First-principles data

compound & symmetry & system & theory & remark & result & lab value \\
\hline
CsCNS & Pnma & (100) surface, 7.9 Å film & r2SCAN meta-GGA & - & ionization energy 5.68 eV & - \\
tetragonal BiOBr & P4/nmm & sheet, 1 layer & HSE06@PBE & - & ionization energy 7.89 eV & BiOBr (P4/nmm): ionisation energy = 5.94 eV (as-prepared powder, UPS) \\
Ca4Sb2Se & P-6m2 & (11-20) surface, 12.4 Å film & HSE06 hybrid DFT & - & calculated band gap 1.42 eV & - \\
SiGe(100) surface & Pmma & 7.9 Å film, hydrogen-capped & DFT (PBE) & - & calculated band gap 1.30 eV & Si0.5Ge0.5 (alloy, amorphous): optical gap = 1.45 eV (film, hydrogenated a-Si,Ge:H, about 50 at.% Ge, glow discharge, Tauc plot) \\
β-Si$_{3}$N$_{4}$(0001) surface & - & 4.4 Å film & PET-OMat-S+D3(BJ) (machine-learned potential) & - & surface energy 3.18 J/m2 & Si3N4 (phase not stated): mean surface energy = 1.8 J/m² (powder, clean, not oxidised) \\
MoP(11$\bar{2}$0) surface & P$\bar{6}$m2 & 6.5 Å film & PET-OMAD-S (machine-learned potential) & - & surface energy 2.52 J/m2 & - \\
tetragonal LaC2 & I4/mmm & (100) surface, 9.7 Å film & DFT (PBE) & - & work function 2.71 eV & - \\
MgSiP$_{2}$(10$\bar{1}$0) surface & R$\bar{3}$m & 7.1 Å film & DFT (PBE) & - & work function 4.69 eV & - \\
4H-SnS$_{2}$ & - & isolated sheet, 1 layer & DFT-LDA & - & cleavage energy 0.17 J/m2 & - \\
CuRu$_{3}$ & Pm$\bar{3}$m & - & DFT-LDA & - & net moment 0.22 μB/atom & - \\
TiNi3-type ThPd3 & P63/mmc & neutral H interstitial, 32-atom cell, Pd-rich & MACE-MPA-0 (machine-learned potential) & - & defect formation energy 0.26 eV & - \\
Ta2O5 & Pmmn & (010) surface, 13.0 Å film & HSE06@PBE & - & calculated band gap 2.79 eV & bulk Ta2O5 (phase not stated): band gap = 4.0 eV \\
SiO$_{2}$(010) surface & Pna2$_{1}$ & 14.1 Å film & DFT (PBEsol) & - & ionization energy 8.03 eV & SiO2 (amorphous): ionisation energy = 9.4 eV \\
FeCoSi$_{2}$(100) surface & P2$_{1}$ & 4.4 Å film & r2SCAN meta-GGA & doubtful & work function 4.43 eV & - \\
ZrSSe & P3m1 & isolated sheet, 1 layer & DFT-LDA & doubtful & electron affinity 5.42 eV & - \\
GeSc2Se2Te2 & Imm2 & (100) surface, 8.4 Å film & PET-OMAD-S (machine-learned potential) & - & surface energy 0.29 J/m2 & - \\
chalcopyrite ZnSnAs$_{2}$(110) surface & - & 10.3 Å film & r2SCAN meta-GGA & - & electron affinity 4.53 eV & - \\
NbPS & Immm & (001) surface, 12.0 Å film & DFT (PBE) & - & mean distance to the nearest neighbour 2.464 Å; distance between the film's outermost nuclei 10.76 Å; shortest distance between two atoms 2.273 Å & - \\
Ca$_{2}$CdC$_{3}$N$_{6}$ & C2/m & - & MACE-MPA-0 (machine-learned potential) & - & shear modulus (Hill average) 23.31 GPa; Young's modulus (Hill average) 63.40 GPa; highest zone-centre vibration of the computed cell 2055 cm⁻¹; energy of mixing from CaCN2 and CdCN2 in the R-3m structure -3.826 meV/atom; Poisson's ratio (Hill average) 0.360; longitudinal speed of sound in a polycrystal 5.987 km/s & - \\
ZnSnAsP(010) surface & Cc & 12.2 Å film & WC & - & electron affinity 4.38 eV & - \\
InAl$_{2}$As$_{3}$(11$\bar{2}$0) surface & P3m1 & 6.2 Å film & DFT (PBE) & doubtful: it includes the strain energy of another functional's geometry & surface energy 0.62 J/m2 & - \\
α-NiS & P63/mmc & (11-20) surface, 3.4 Å film & DFT-LDA & - & work function 5.01 eV & - \\
phenacite-type Ge$_{3}$N$_{4}$(0001) surface & - & 4.6 Å film & DFT (PBEsol) & - & surface energy 2.24 J/m2 & - \\
TaWMo$_{2}$S$_{8}$ & Pmm2 & - & PBE+D3(BJ) & - & density of states within about 0.4 eV of the Fermi level 0.217 states/eV per atom & - \\